Calculated properties

Within DFT-r2SCAN, the (100) facet of Ca-Pd-In compound CaPd$_2$In$_7$ (space group I4/mmm, no. 139) (6.9 Å thin film) is found to have a density of electronic states g(E) within roughly 0.2 eV on either side of the Fermi level of 0.574 states/eV per atom.